Within r²SCAN, a Zn atom (bonded to 4 O; 2.75 Å from the defect) at interstitial H (charge +1; as a hydroxyl; nearest metals Zn at 2.3 Å, Zn at 2.5 Å, Zn at 2.5 Å, Zn at 2.6 Å and Zn at 2.7 Å) in non-crystalline Ga-Zn oxide of metal composition Ga:Zn = 1:5 (remark: such values missed their lab check; a learned potential made the glass) is found to have a ⁶⁷Zn NQCC (C_Q) of 23.7 MHz and a η (EFG) of 0.22.